{"compound": "BaC2", "space_group": "#140", "method": "DD-r2SCANH with spin-orbit coupling", "bandgap difference (lowest direct − fundamental, DD-r2SCANH) [eV]": 0.33}
{"compound": "S3SnZr", "space_group": "#62", "method": "DD-r2SCANH with spin-orbit coupling", "bandgap difference (lowest direct − fundamental, DD-r2SCANH) [eV]": 0.00}
{"compound": "NbVO5", "space_group": "P42/m", "method": "DD-r2SCANH with spin-orbit coupling", "bandgap difference (lowest direct − fundamental, DD-r2SCANH) [eV]": 0.00}
{"compound": "BN", "space_group": "#160", "method": "DD-r2SCANH", "bandgap difference (lowest direct − fundamental, DD-r2SCANH) [eV]": 2.37}